Computed values

Q: What does r2SCAN give for Ga3Al5Ge4O20 in #1?
A: The mean nearest-neighbour (NN) distance of aluminum for a coordination number of 5 is 1.873 Å.